CdRe$_{2}$O$_{8}$ (space group #164) by r2SCAN meta-GGA → net magnetic moment μ 0.00 μB per atom
FeV2Se5 (space group Cmcm), (010) surface by r2SCAN+rVV10 → surface energy σ 0.17 J m⁻²
ScCu$_{4}$Al(1 1 0) surface (space group #65) by r2SCAN meta-GGA → surface energy σ 1.63 J m⁻²
Tl2CaSe2 (space group Ibam) by r2SCAN+rVV10 → theoretical density 6.41 g/cm³, energy above the convex hull of competing phases 217 meV atom⁻¹, cohesive energy 3.44 eV atom⁻¹